formula & system & functional & remark & dE_m/dε for in-plane biaxial strain, (001) plane (ε > 0 in tension) [meV/%] & strain sensitivity of the diffusion (migration) barrier, ∂E$_{m}$/∂ε, uniaxial stress along [100], tension positive [meV/%] \\
\hline
theta-aluminium oxide & nickel interstitial migration, path: the lowest for long-range travel along one line, charge +2 & PBEsol & a rival form or path lies close; the supercell may bias an open shell's anisotropy; not checked against measurements & -149 & -37 \\